DFT results

transition-state theory on r²SCAN+rVV10 predicts that one CO2 molecule in amorphous GeS2 (at one cell's bottleneck, in a ring of 10 Ge and 10 S atoms, centred 2.76 Å from the nearest atom of the undisturbed glass, closest contact O to S 2.96 Å) (remark: not checked against measurements; a learned potential made the glass; may hold only below about 10^5 Pa; uncertain by an order of magnitude or more; a real film may be far more permeable) has a log10 of the permeability in mol/(m s Pa) (that cell's, dilute gas, 25 °C) of -14.0.